DFT results

hydroxylated (-111) surface of monoclinic HfO2 with 2.3 terminal OH/nm² and 2.3 bridging OH/nm², band of the torsion of OH bonded to Hf (mixed with the Hf-O stretch of OH bonded to Hf; motion of the slab's own bonds; 2 modes per cell) at the reacting site before the step O-H* + MoF6 → O-MoF5* + HF, 1.3 nm² cell; r2SCAN+rVV10 (remark: not checked against measurements; other bonds also changed, which the equation doesn't show; less sure, as it couples to atoms that were held); infrared intensity (per cell, field normal to the surface): 56 km/mol
α-cristobalite SiO2(101) with a single-silanol density of 4.9 nm⁻², band of the symmetric C-H stretch of CH2 bonded to C and N (mixed with the symmetric C-H stretch of CH3 bonded to C; one mode per cell) at the reacting site after the step O-H* + SiMe3(NEt2) → O-SiMe2(NEt2)* + CH4, 1.6 nm² cell; DFT-PBEsol (remark: not checked against measurements; the product may have lower forms); infrared intensity (per cell, field normal to the surface): 0.8 km/mol
amorphous InGaZnO4 with 6.9 OH/nm², band of the bend of OH bonded to In and Zn (the higher in wavenumber of 2 such; one mode per cell) at the reacting site after the step O-H* + O-AlMe2* → (O)2AlMe* + CH4 (earlier: AlMe3 monomer binds at O-H and loses Me as CH4), 1.2 nm² cell; rev-vdW-DF2 (remark: not checked against measurements; one small patch, and a learned potential made the glass; the product may have lower forms); infrared intensity (per cell, field normal to the surface): 1.5 km/mol
hydroxylated α-Al2O3(0001), with 15.3 bridging OH per nm², band of the Al-O stretch of OH bonded to two Al and Hf (mixed with the C-C stretch of CH3 bonded to C; one mode per cell) at the reacting site after the step O-H* + Hf(MeCp)2Me(OMe) → O-Hf(MeCp)2(OMe)* + CH4, 1.4 nm² cell; DFT-PBEsol (remark: not checked against measurements; the product may have lower forms; rough, from few k-points); infrared intensity (per cell, summed over both in-plane directions): 52 km/mol
β-Si3N4(0001) surface terminated with 6.0 NH2 and 6.0 NH per nm², band of the C-C stretch of CH3 bonded to C (mixed with the Si-N stretch of NH bonded to Hf and Si; N-C stretch of CH2 bonded to C and N; the lower in wavenumber of 2 such; one mode per cell) at the reacting site before the step N-Hf(NH2)(NEtMe)2* + NH3 → N-Hf(NH2)2(NEtMe)* + HNEtMe (earlier: Hf(NEtMe)4 binds at N-H and loses NEtMe as HNEtMe, then NH3 replaces the grafted group's NEtMe with NH2, releasing HNEtMe), 1.5 nm² cell; DFT-PBEsol (remark: not checked against measurements; rough, from few k-points); infrared intensity (per cell, summed over both in-plane directions): 51 km/mol
OH-terminated monoclinic ZrO2(001) (7.5 bridging OH nm⁻²), band of the bend of OH bonded to two Zr (the highest in wavenumber of 4 such; one mode per cell) at the reacting site after the step O-H* + HfCl4 → O-HfCl3* + HCl, 1.1 nm² cell; DFT-PBEsol (remark: not checked against measurements; the product may have lower forms; rough, from few k-points); infrared intensity (per cell, summed over both in-plane directions): 140 km/mol
bare Ru(0001) surface, band of the symmetric Ru-N stretch of N bonded to two C and two Ru (mixed with the Ru-C stretch of CH2 bonded to N and Ru; one mode per cell) at the reacting site after the step NMe2* → MeN=CH2* + H* (earlier: NMe2 is adsorbed alone), 1.0 nm² cell; r2SCAN+rVV10 (remark: not checked against measurements; the product may have lower forms); infrared intensity (per cell, field normal to the surface): 0.2 km/mol
otherwise H-covered Si(001)-2×1, band of the rock of CH3 bonded to Ge (2 modes per cell) at the reacting site after the step SiH3CH3(g) → SiH3* + CH3* (at neighbouring atoms of two dimers in one row (bare Ge and bare Ge)), 2.4 nm² cell; rev-vdW-DF2 (remark: not checked against measurements; the product may have lower forms); infrared intensity (per cell, field normal to the surface): 0.4 km/mol